## a-Ge$_{37}$S$_{33}$As$_{30}$
r²SCAN+rVV10 results
remark: a learned potential made the glass
phonon heat capacity C$_{v}$(500 K) in the harmonic approximation: 0.404 kJ/(kg K)
phonon heat capacity C$_{v}$(600 K) in the harmonic approximation: 0.407 kJ/(kg K)

## a-Si$_{0.89}$Al$_{0.11}$O$_{1.08}$N$_{0.58}$
r²SCAN+rVV10 results
remark: a learned potential made the glass
phonon heat capacity C$_{v}$(500 K) in the harmonic approximation: 0.968 kJ/(kg K)
phonon heat capacity C$_{v}$(600 K) in the harmonic approximation: 1.04 kJ/(kg K)

## Mo$_{59}$Ta$_{29}$Ni$_{12}$ metallic glass
DFT (r2SCAN) results
remark: a learned potential made the glass; some cells are partly ordered
phonon heat capacity C$_{v}$(500 K) in the harmonic approximation: 0.211 kJ/(kg K)
phonon heat capacity C$_{v}$(600 K) in the harmonic approximation: 0.212 kJ/(kg K)

## amorphous As28S51Se21
r²SCAN+rVV10 results
remark: a learned potential made the glass
phonon heat capacity C$_{v}$(100 K) in the harmonic approximation: 0.274 kJ/(kg K)
phonon heat capacity C$_{v}$(150 K) in the harmonic approximation: 0.342 kJ/(kg K)
phonon heat capacity C$_{v}$(200 K) in the harmonic approximation: 0.383 kJ/(kg K)
phonon heat capacity C$_{v}$(250 K) in the harmonic approximation: 0.407 kJ/(kg K)
phonon heat capacity C$_{v}$(300 K) in the harmonic approximation: 0.422 kJ/(kg K)
phonon heat capacity C$_{v}$(400 K) in the harmonic approximation: 0.438 kJ/(kg K)

## amorphous Nb50Ti50 oxide
r²SCAN+rVV10 results
remark: a learned potential made the glass
phonon heat capacity C$_{v}$(500 K) in the harmonic approximation: 0.669 kJ/(kg K)
phonon heat capacity C$_{v}$(600 K) in the harmonic approximation: 0.695 kJ/(kg K)

## a-Si$_{0.8}$Al$_{0.2}$O$_{0.41}$N
r²SCAN+rVV10 results
remark: a learned potential made the glass
phonon heat capacity C$_{v}$(100 K) in the harmonic approximation: 0.178 kJ/(kg K)
phonon heat capacity C$_{v}$(150 K) in the harmonic approximation: 0.334 kJ/(kg K)
phonon heat capacity C$_{v}$(200 K) in the harmonic approximation: 0.477 kJ/(kg K)
phonon heat capacity C$_{v}$(250 K) in the harmonic approximation: 0.602 kJ/(kg K)
phonon heat capacity C$_{v}$(300 K) in the harmonic approximation: 0.707 kJ/(kg K)
phonon heat capacity C$_{v}$(400 K) in the harmonic approximation: 0.864 kJ/(kg K)

## amorphous C83Si17 at 2.318 g/cm³
r²SCAN+rVV10 results
remark: a learned potential made the glass
phonon heat capacity C$_{v}$(500 K) in the harmonic approximation: 1.16 kJ/(kg K)
phonon heat capacity C$_{v}$(600 K) in the harmonic approximation: 1.27 kJ/(kg K)

## a-Sb$_{43}$Te$_{31}$Ge$_{26}$
r²SCAN+rVV10 results
remark: a learned potential made the glass
phonon heat capacity C$_{v}$(500 K) in the harmonic approximation: 0.223 kJ/(kg K)
phonon heat capacity C$_{v}$(600 K) in the harmonic approximation: 0.223 kJ/(kg K)

## amorphous Ge23Te66Se11
r²SCAN+rVV10 results
remark: a learned potential made the glass
phonon heat capacity C$_{v}$(500 K) in the harmonic approximation: 0.225 kJ/(kg K)
phonon heat capacity C$_{v}$(600 K) in the harmonic approximation: 0.226 kJ/(kg K)

## a-Te$_{86}$Sb$_{14}$
r²SCAN+rVV10 results
remark: a learned potential made the glass
phonon heat capacity C$_{v}$(500 K) in the harmonic approximation: 0.195 kJ/(kg K)
phonon heat capacity C$_{v}$(600 K) in the harmonic approximation: 0.196 kJ/(kg K)

## a-Te$_{32}$Se$_{31}$Ge$_{23}$Sn$_{14}$
r²SCAN+rVV10 results
remark: a learned potential made the glass
phonon heat capacity C$_{v}$(500 K) in the harmonic approximation: 0.249 kJ/(kg K)
phonon heat capacity C$_{v}$(600 K) in the harmonic approximation: 0.250 kJ/(kg K)

## Ta$_{62}$Cu$_{23}$Ir$_{8}$Pt$_{7}$ metallic glass
DFT (r2SCAN) results
remark: a learned potential made the glass; some cells are partly ordered
phonon heat capacity C$_{v}$(500 K) in the harmonic approximation: 0.158 kJ/(kg K)
phonon heat capacity C$_{v}$(600 K) in the harmonic approximation: 0.158 kJ/(kg K)